Crystal	System	Theory	Remark	Log10 of the net rate per site in s⁻¹, ignoring competing reactions (150 °C)	Log10 of the net rate per site in s⁻¹, ignoring competing reactions (250 °C)	Log10 of the net rate per site in s⁻¹, ignoring competing reactions (350 °C)
SiOCH, modeled as methylated amorphous SiO2 with 2.8 Si-CH3 and 1.4 OH per nm²	reaction O-H* + Ru(dmpd)2 → O-Ru(dmpd)* + Hdmpd (Ru(dmpd)2 = bis(2,4-dimethylpentadienyl)ruthenium) at a full inhibitor layer of bis(dimethylamino)dimethylsilane (bound by SiMe2(NMe2)2 + H* → SiC4H12N* + C2H7N; 0.7 per nm²), 1.45 nm² cell, gas at 10 Pa	transition-state theory on rev-vdW-DF2//r²SCAN+rVV10	not checked against measurements; a higher saddle may lie on the way; from a constrained structure, not a true saddle; one patch of a glass that a learned potential made; the slab may have a lower form; the true top may be higher; with estimated vibrations	-28.2	-23.0	-19.4
bare Mo(110)	reaction Ru(tmm)(CO)3 → Ru(tmm)(CO)2* + CO* (Ru(tmm)(CO)3 = tricarbonyl(trimethylenemethane)ruthenium) at a full inhibitor layer of bis(dimethylamino)dimethylsilane (bound by SiMe2(NMe2)2 → SiC6H17N2* + ½ H2; 2.0 per nm²), less one molecule per cell,, 1.54 nm² cell, gas at 10 Pa	transition-state theory on rev-vdW-DF2//r²SCAN+rVV10	not checked against measurements; an unconfirmed saddle; the inhibitors move aside, over an unknown barrier; the product can fall back, so it assumes a further step that takes 1 s; with estimated vibrations	-5.0	-4.0	-3.3